DFT results

rev-vdW-DF2 gives V substituting for Mo (site 2 of 2) in WMo3Te8 in P-6m2 (1 in 9) (remark: doubtful: the moment doesn't fit the electron count, so bands are partly filled on this k-mesh) a total magnetization of the cell of 0.542 μ_B and a maximum local spin moment of 0.239 μ_B.
PBEsol predicts that the (10-10) facet of trigonal TiCrSb2 in P-3m1 (slab thickness = 3.5 Å) (remark: doubtful) has an average nearest-neighbour interatomic distance of 2.670 angstrom, a z_max − z_min of the slab's atomic positions of 2.108 angstrom and a minimum nearest-neighbour distance of 2.648 angstrom.
PBE gives the neutral Pb vacancy (site 3 of 3) in monoclinic Pb3Sn2S4Se in Cm (30-atom host supercell, chemical potentials taken from the elemental phases) a formation energy of 1.54 eV.
r²SCAN gives monoclinic AgCdAsS3 in Cc an average volume per atom of 22.6 Å^3/atom.